DFT results

At the r2SCAN level, the (101) surface of NdCoAl4 [Pmma] (no spin) shows a vacuum work function of 3.56 eV. At the r2SCAN level, Mn3OF5 [Cmmm] (temperature: 300) (remark: without scattering by spins) shows a lattice thermal conductivity along the most conductive direction at 300 K (BTE, r2SCAN) of 7.05 W m⁻¹ K⁻¹, an isotopically pure average lattice thermal conductivity at 300 K (r2SCAN, BTE) of 5.36 W m⁻¹ K⁻¹, an a-axis lattice thermal conductivity at 300 K (r2SCAN, phonon BTE) of 4.66 W m⁻¹ K⁻¹, a b-axis lattice thermal conductivity at 300 K from the Boltzmann transport equation with r2SCAN of 4.38 W m⁻¹ K⁻¹ and a phonon thermal conductivity along the c axis at 300 K from r2SCAN Boltzmann transport calculations of 7.05 W m⁻¹ K⁻¹. According to Meep, on r2SCAN, ZrHf3O [P-1] has a wire-grid polarizer extinction ratio at 365 nm of 28.1 dB and an optical transmission through the wire-grid polarizer (WGP) at 365 nm of 66 %. At the r2SCAN level, SnGa3Sr2 [P6/mmm] shows a second-largest principal plasma energy ħω_p as a fraction of the largest of 0.83, a solar absorptance of a flat surface of 55 %, a T_vis (daylight, 200 nm thick film) of 0.00 %, a −ε1/ε2 at 555 nm of 0.09, a reflectance (555 nm) of 54 % and a reflectivity difference ΔR between polarisations at λ = 555 nm of 30 points. According to HSEsol, SnMgO3 [R3c] has an E_form of -2.23 eV per atom. According to r2SCAN, Cu2La3 [C2/m] has a volume per atom of 27.7 Å^3/atom. At the rev-vdW-DF2 level, OsTh2Br2 [R-3m] shows a density ρ of 8.99 g/cm3, a signed distance to the hull of all other phases (positive above) of -37 meV atom⁻¹ and a density of states at the Fermi level of 0.24 per eV per atom. According to r2SCAN, CuTi4O2 [P2_1/m] (no spin) has a density ρ of 5.57 g/cm3, an E_coh of 5.63 eV per atom and a density of states at the Fermi level of 0.591 per eV per atom. According to r2SCAN, MnCoB3 [Cmcm] has a mean interband contribution to Im ε between 800 and 2500 nm of 32.6, a volume-normalized absorption cross-section of a small spherical particle in water, averaged over λ = 700–1350 nm of 4.4 μm² per μm³ and a volume-normalized absorption cross-section of a small spherical particle in water, averaged over λ = 400–700 nm of 14.8 μm² per μm³. At the r2SCAN+rVV10 level, CaSr3O4 [Cmmm] shows a lattice thermal conductivity along the most conductive direction at 300 K (BTE, r2SCAN) of 8.58 W m⁻¹ K⁻¹. At the r2SCAN level, Os2Ge3 [P-4c2] (remark: without LO-TO splitting) shows a highest-frequency Γ mode without LO–TO splitting of 332 cm^-1. According to r2SCAN, V3BaO8 [P2_1/m] has an E_form of -2.81 eV per atom. According to HSE06, KTlBr4 [Pnna] has a computed smallest direct band-gap energy Eg,dir of 3.13 eV, a density ρ of 3.98 g/cm3 and a signed distance to the hull of all other phases (positive above) of -46 meV atom⁻¹. According to r2SCAN, Sc2Co2Ni15 [P63/mmc] has a bulk elastic modulus of 187 GPa. At the BSE on r2SCAN level, Cu2Pr4O7 [C2/m] shows a X-ray linear dichroism (XLD) at the oxygen K edge of 3.19 Mb and a Bethe-Salpeter exciton binding energy Eb of the first O 1s absorption peak of 0.1 eV. According to r2SCAN, ScYS2 [R-3m] has a relative width of the superconducting gap distribution on the Fermi surface (r2SCAN functional) of 57 %, a clean-limit coherence length (r2SCAN) of 94 nm, a London magnetic penetration depth of the defect-free crystal from r2SCAN of 42 nm, a r2SCAN product λ⟨ω²⟩ of EPC constant and mean square phonon frequency of 279 meV², an Allen-Dynes logarithmic average frequency ωln calculated with the r2SCAN functional of 15.6 meV and a clean-limit depairing current density of 61.17 MA/cm². At the r2SCAN level, FeMn3S6 [R-3] shows a volume per atom of 17.7 Å^3/atom. At the r2SCAN level, CaGe2 [P-3m1] shows an E_form of -0.54 eV per atom. At the r2SCAN level, ZrHf2N4 [C2/m] (temperature: 300) shows a lattice thermal conductivity along the most conductive direction at 300 K (BTE, r2SCAN) of 16.76 W m⁻¹ K⁻¹, an isotopically pure average lattice thermal conductivity at 300 K (r2SCAN, BTE) of 12.42 W m⁻¹ K⁻¹, a four-phonon (4ph) share of scattering among the phonons responsible for heat transport at 300 K from the Peierls–Boltzmann equation in r2SCAN of 5.3 %, a κ-weighted median phonon MFP (r2SCAN, BTE, 300 K) of 42.0 nm, an a-axis lattice thermal conductivity at 300 K (r2SCAN, phonon BTE) of 9.16 W m⁻¹ K⁻¹ and a b-axis lattice thermal conductivity at 300 K from the Boltzmann transport equation with r2SCAN of 16.76 W m⁻¹ K⁻¹. According to derived from AMSET without the carriers' screening of phonons (r2SCAN's bands fitted to HSE06's, with spin-orbit coupling), and from the phonons' Boltzmann equation (r2SCAN), Al2Cu2TeS3 [C2] has a maximum n-type thermoelectric figure of merit at 900 K (κL scaled from 300 K) of 0.407. According to HSE06, NaKSO4 [P3m1] has a computed smallest direct band-gap energy Eg,dir of 7.26 eV. According to Boltzmann equation in r2SCAN+rVV10, Al2SnTe [I-42d] has a ratio of coherence conductivity κc to total lattice thermal conductivity κL at 300 K (BTE with the r2SCAN functional) of 0.85 %, a ratio of maximum to minimum directional lattice thermal conductivity at 300 K from the Boltzmann transport equation with the r2SCAN functional of 1.15, a lattice contribution to the thermal conductivity along the least conducting axis at 300 K, calculated by solving the BTE with the r²SCAN functional of 16.73 W m⁻¹ K⁻¹, an average phonon broadening relative to mode frequency at 300 K from the BTE with the r2SCAN functional of 0.70 % and an isotropic average of the lattice thermal conductivity tensor at 300 K (Boltzmann transport, r2SCAN meta-GGA) of 18.45 W m⁻¹ K⁻¹. At the r2SCAN level, a (0001) slab of Al2Ti6C [P-3m1] shows a vacuum work function of 4.29 eV. At the Boltzmann equation in r2SCAN+U level, NaCrGe2O6 [C2/c] (remark: without scattering by spins) shows a ratio of maximum to minimum directional lattice thermal conductivity at 300 K from the Boltzmann transport equation with r2SCAN+U of 1.55, a lowest directional κL at 300 K (r2SCAN+U, phonon BTE) of 3.67 W m⁻¹ K⁻¹ and a r2SCAN+U direction-averaged lattice thermal conductivity κL at 300 K of 4.45 W m⁻¹ K⁻¹.